PBEsol gives BaV2H2 (P-3m1) a volume of 15.7 Å^3/atom.
LDA gives GaBNAs (P-6m2, #187) a volume of 15.3 Å^3/atom.